Simulation summary

With r²SCAN, we obtain for an O atom (bonded to 4 In and 1 Ga; 3.06 Å from the defect) at interstitial H (charge -1; as H on metal; nearest metals Zn at 1.6 Å, In at 2.1 Å, Ga at 2.7 Å, In at 2.8 Å and In at 3.3 Å) in amorphous phase of In-Ga-Zn-O with 2:2:1 cation stoichiometry (remark: not checked against measurements; a learned potential made the glass; usually not the lowest form at this charge; includes a lasting rearrangement of the glass; without the cell's charged background, about 0.2 eV higher per unit of positive charge; with the core hole its sign may differ) an initial-state O 1s binding-energy shift (relative to its element's mean in the defect-free film) of 0.04 eV and an initial-state O 1s binding-energy shift (relative to the same atom without the defect) of -0.16 eV.
Calculations on Sc,F-codoped monoclinic ZrO2 (P21/c) with Sc on 6.25% of cation sites and F on 3.12% of anion sites (stress-free, one quasi-random Zr30Sc2O62F2 cell) with LDA yield a mean static permittivity (at fixed strain) of 18.9, a lowest principal static permittivity (at fixed strain) of 15.8, a middle principal static permittivity (at fixed strain) of 19.8 and a highest principal static permittivity (at fixed strain) of 21.3.
Calculations on Mo(CO)6 adsorbed on the hydroxylated (-111) surface of monoclinic HfO2 carrying 2.3 terminal OH, 2.3 bridging OH and 2.3 H2O per nm² (coverage 0.76 per nm², intact) with HSE06-D3//r2SCAN+rVV10 (remark: not checked against measurements) yield an adsorption energy (negative if bound) of -0.76 eV.
Calculations on a single gas-phase pair of neutral Ti and Cr atoms (lowest electronic state found, spin-unrestricted) with scalar-relativistic Hartree-Fock (remark: unlike r2SCAN's) yield a net number of unpaired spins (0.2 Å apart) of 0.00, a net number of unpaired spins (1.1 Å apart) of 2 and a net number of unpaired spins (1.2 Å apart) of 2.
Calculations on [Cr(H2O)6]³⁺ + C6H5N3 ⇌ [Cr(C6H5N3)(H2O)5]³⁺ + H2O in water (ligand, in any protonation state: benzotriazole) with r2SCAN-D4/SMD//B3LYP-D4 with no outer waters (remark: the same calculation in ωB97M-V/SMD missed its lab check; the method's mean absolute error on like measurements is 8.8 log units) yield a log10 of the binding constant at 25 °C of 1.6.
With HSE06, we obtain for Pt_{Si} in β-silicon nitride (net spin 1 μB at charge -1 and 0 μB at charge -2) (remark: the spin is unsure; such barriers missed their lab check, and real ones can be far lower) a classical capture barrier from the configuration-coordinate curves (electron capture at charge -1) of 1.75 eV, a Marcus capture barrier (electron capture at charge -1) of 0.82 eV and a Marcus capture barrier (hole capture at charge -2) of 1.60 eV.
Calculations on CH3CH2CH2C* on Ru(10-11) with rev-vdW-DF2 yield a net Bader charge on the adsorbate of -0.52 e, a work function change on adsorption (one adsorbate per 0.93 nm²) of -0.66 eV and a highest harmonic wavenumber of the adsorbate of 3012 cm-1.
With HSE06, we obtain for the chlorine-on-oxygen substitutional defect in amorphous indium-gallium-zinc oxide (In:Ga:Zn molar ratio of 5:1:3) (mean over sites, Fermi level at the conduction band minimum, against ½Cl2 and ½O2) (remark: a learned potential made the glass; not checked against measurements; some sites trap no further electrons) a formation energy (charge +1) of 1.42 eV.
Calculations on the reaction MoH(C5H5)2* + H2 → MoH2(C5H5)* + CpH on amorphous SiO2 with 4.1 OH per nm², carrying the product of O-H* + MoCp2H2 → O-MoH(C5H5)2* + H2 (1.45 nm² cell) with rev-vdW-DF2//r2SCAN+rVV10 (remark: not checked against measurements; one patch of a glass that a learned potential made; the precursor's own reaction is doubtful; the slab has a lower form) yield a reaction energy (from the separated reactants to the separated products) of 2.04 eV.
Calculations on the F_{O}-V_{O} associate in β-gallium oxide in C2/m, #12 (charge +1, on the O site with 3 Ga at 1.84 to 1.94 Å, atom: Ga with 2 O at 1.87 to 1.89 Å, 1 F at 2.05 Å and 1 Ga at 2.49 Å, 1.5 Å from the defect) with r2SCAN ΔSCF (remark: such values missed their lab check, which had only other elements) yield a core-level Ga 2p binding-energy shift (relative to the same site in the perfect crystal) of 0.49 eV, a core-level Ga 2p binding-energy shift (relative to the mean over Ga's sites in the perfect crystal) of 0.53 eV, an initial-state part of the Ga 2p shift (relative to the same site in the perfect crystal) of 0.89 eV and a final-state (screening) part of the Ga 2p shift (relative to the same site in the perfect crystal) of -0.40 eV.
Calculations on the etch step (*Ge)GeF3 + HF(g) + H2O(g) → *GeH + GeF4(g) + H2O(g) (HF breaking the last Ge-Ge back bond, with H2O as the proton's relay; once the site has reacted with 2 HF) on Ge(100)-(2×1), with one H on each dimer atom (1.28 nm² cell) with transition-state theory on rev-vdW-DF2//r2SCAN+rVV10 (remark: r2SCAN+rVV10 missed its lab check on barriers) yield a log10 of the rate constant of crossing the barrier in s⁻¹ (from the adsorbed state, 25 °C) of -23.5, a log10 of the rate constant of crossing the barrier in s⁻¹ (from the adsorbed state, 250 °C) of -8.9 and a log10 of the rate constant of crossing the barrier in s⁻¹ (from the adsorbed state, 600 °C) of -1.1.
With r²SCAN, we obtain for an In atom (bonded to 6 O; 2.75 Å from the defect) at an O vacancy holding two H (charge +2; as one H on metal and a hydroxyl; the missing O was bonded to 3 In; nearest metals In at 2.0 Å, In at 2.2 Å, In at 2.2 Å, Ga at 3.0 Å and Zn at 3.1 Å) in amorphous phase of In-Ga-Zn-O with 4:2:3 cation stoichiometry (remark: such values missed their lab check, which had only other elements; a learned potential made the glass; the sign means little, as η is near 1) a quadrupole coupling C_Q of ¹¹⁵In of 201 MHz and a field-gradient asymmetry η of 0.93.
Calculations on a slab model of the orthorhombic Pbcn Hf0.5Zr0.5O2 (010) surface (free-standing, 6 cation layers) (indexed on a 4.9 × 5.7 × 5.2 Å cell, Hf and Zr in alternate planes, with 1 H2O taken up on each face per 26 Å² cell) with r2SCAN+rVV10 (remark: not checked against measurements; it may have no barrier to the lower form; sensitive to the arrangement of H; only metastable; the k-mesh can miss a band edge) yield an electron affinity (from the bulk band edge, face with the higher vacuum level) of 2.67 eV and an electron affinity (from the bulk band edge, face with the lower vacuum level) of 2.28 eV.
With r2SCAN+rVV10, we obtain for wurtzite-type GaN substituted with beryllium on 18.8% of the cation sites and compensating nitrogen vacancies on 6.25% of the nitrogen sites (stress-free, one quasi-random Ga39Be9N45 cell, lowest unconstrained path found for polarization reversal in 48 formula units) a volume per cation site (at the transition state) of 22.23 Å³, a c/a ratio (at the transition state) of 1.645 and a calculated band gap (at the transition state) of 1.5 eV.
Calculations on a Zn atom (neighbours O at 1.92, 1.94, 2.01 and 2.04 Å; nearest metal Ga at 3.24 Å; 2.35 Å from the defect) at an O vacancy (charge +2; the missing O was bonded to 1 In, 1 Ga and 2 Zn; nearest metals Zn at 2.2 Å, Zn at 2.4 Å, In at 2.4 Å, Ga at 3.0 Å and In at 3.6 Å) in amorphous InGaZnO4 with LAK ΔSCF on r2SCAN geometries (remark: not checked against measurements; a learned potential made the glass; includes a lasting rearrangement of the glass; without the cell's charged background, about 0.2 eV higher per unit of positive charge) yield a core-level Zn 2p binding-energy shift (relative to its element's mean in the defect-free film) of -0.37 eV.
With ωB97M-V/SMD//B3LYP-D4 with no outer waters, we obtain for aqueous [Hg(C2O4)(H2O)3] (distorted square pyramidal, singlet, ligand bound by 2 carboxyl O; ligand, in any protonation state: oxalate) a lowest Wiberg bond order from Hg to the ligand's carboxyl O of 0.18, a highest Wiberg bond order from Hg to the ligand's carboxyl O of 0.19, a lowest Wiberg bond order from Hg to water of 0.11 and a highest Wiberg bond order from Hg to water of 0.13.